{"compound": "NbFeSe₄", "space_group": "Cm", "system": "+1% equibiaxial strain in (100), other strain components zero", "method": "PBE+D3(BJ)", "average nearest-neighbour interatomic distance [Å]": 2.445, "shortest Fe–X distance (X in the first shell) [Å]": 2.415, "longest Fe–X distance (X = first-shell neighbor) [Å]": 2.436}
{"compound": "ZrTiO4", "space_group": "Cmmm", "system": "+2.25% shear strain between [100] and [001]", "method": "PBE", "average nearest-neighbour interatomic distance [Å]": 2.003, "shortest O–X distance (X in the first shell) [Å]": 1.976, "longest O–X distance (X = first-shell neighbor) [Å]": 2.129}
{"compound": "TiSeTe", "space_group": "P3̄m1", "system": "+2% equibiaxial strain in (0001), other strain components zero", "method": "PBE+D3(BJ)", "average nearest-neighbour interatomic distance [Å]": 2.641, "shortest Te–X distance (X in the first shell) [Å]": 2.813, "longest Te–X distance (X = first-shell neighbor) [Å]": 2.813}
{"compound": "SnHfGe₄Si₂O₁₆", "space_group": "C2/m", "system": "+4.5% [001]/[010] shear strain", "method": "PBEsol", "average nearest-neighbour interatomic distance [Å]": 1.859, "shortest Si–X distance (X in the first shell) [Å]": 1.781, "longest Si–X distance (X = first-shell neighbor) [Å]": 1.857}
{"compound": "InAgCs₂Cl₆", "space_group": "Fm3̄m", "system": "in the Cs₂AgInBr₆ lattice", "method": "r2SCAN", "average nearest-neighbour interatomic distance [Å]": 2.892, "mean Cl-site bond distance (CN = 2) [Å]": 2.767}
{"compound": "SrPbHfTiO6", "space_group": "Pmm2", "system": "-3.6% uniaxial strain along [100], other dimensions held", "method": "PBEsol", "average nearest-neighbour interatomic distance [Å]": 2.040, "shortest Sr–X distance (X in the first shell) [Å]": 2.601, "longest Sr–X distance (X = first-shell neighbor) [Å]": 3.078}
{"compound": "Co₃Ge₂Se₂", "space_group": "R3̄m", "system": "ε = +2.4% along [0001], all other strain components zero", "method": "PBEsol", "average nearest-neighbour interatomic distance [Å]": 2.361, "shortest Co–X distance (X in the first shell) [Å]": 2.255, "longest Co–X distance (X = first-shell neighbor) [Å]": 2.255}
{"compound": "wurtzite ZnS", "space_group": "P63mc", "system": "-2.4% biaxial strain in the (0001) plane, other dimensions held", "method": "PBEsol", "average nearest-neighbour interatomic distance [Å]": 2.282, "shortest S–X distance (X in the first shell) [Å]": 2.282, "longest S–X distance (X = first-shell neighbor) [Å]": 2.291}
{"compound": "Sn₂ZrBa₃O₉", "space_group": "Cmmm", "system": "in the Ba₃ZrTi₂O₉ lattice", "method": "PBE", "average nearest-neighbour interatomic distance [Å]": 2.212, "mean Sn-site bond distance (CN = 6) [Å]": 2.047}
{"compound": "BiPb", "space_group": "P4/mmm", "system": "in the NaBi lattice", "method": "PBE", "average nearest-neighbour interatomic distance [Å]": 3.443, "mean Pb-site bond distance (CN = 12) [Å]": 3.453}
{"compound": "PbSiGe₂", "space_group": "P3m1", "system": "in the SnSiGe₂ lattice", "method": "PBE", "average nearest-neighbour interatomic distance [Å]": 2.481, "mean Pb-site bond distance (CN = 4) [Å]": 2.658}
{"compound": "Ga2S2Se", "space_group": "P-3m1", "system": "at 4 GPa", "method": "PBE+D3(BJ)", "remark": "doubtful", "average nearest-neighbour interatomic distance [Å]": 2.308, "shortest Se–X distance (X in the first shell) [Å]": 2.292, "longest Se–X distance (X = first-shell neighbor) [Å]": 2.292}